{"formula": "Y(C6H5O2)(H2O)6²⁺ (aq)", "case": "dodecahedral, singlet, ligand bound by 1 phenolic O and 1 phenolic OH, protonated at coordinated phenolic O; ligand, in any protonation state: catecholate", "xc": "ωB97M-V/SMD//B3LYP-D4 with no outer waters", "Y–ligand phenolic O Wiberg bond index": 0.54, "Wiberg bond order from Y to the ligand's phenolic OH": 0.27, "lowest Wiberg index between yttrium and an aqua ligand": 0.29, "max Wiberg BO for Y–aqua bonds": 0.31}